First-principles data

Formula & Case & Functional & Remark & Stable charge with the Fermi level at the VBM of Al0.25Ga0.75N [e] & Stable charge with the Fermi level at the CBM of Al0.25Ga0.75N [e] \\
\hline
O_i near the Al2O3/Al0.25Ga0.75N(0001) interface & 5.9 Å into the Al0.25Ga0.75N from interface 1, the Ga face, (0001), of Al0.25Ga0.75N against Al2O3, bonded to 1 Al + 3 Ga at charge +2, bonded to 1 Al + 2 Ga at charge -2 & TASK & one site in one model; shallow levels aren't counted; includes a wider rearrangement of the stack; the defect moves or rebonds away from this site; its depth differs with its charge & 2 & -2 \\
interstitial H near the interface of SiO2 with Al0.25Ga0.75N of either polarity & N-face (000-1) Al0.25Ga0.75N/amorphous SiO2 interface 2, 3.6 Å on the a-SiO2 side, bonded to 1 O in charge state +1, to 1 Ga in charge state -1 & r2SCAN & one site in one model; shallow levels aren't counted; includes a wider rearrangement of the stack & 1 & -1 \\
an N dangling bond (backed by two Si) near the interface of Si3N4 on the polar faces of Al0.25Ga0.75N & 4.6 Å into the amorphous Si3N4 from interface 2, the N face, (000-1), of Al0.25Ga0.75N against Si3N4 & HSE06 & one site in one model; shallow levels aren't counted; the defect moves or rebonds away from this site & 1 & -1 \\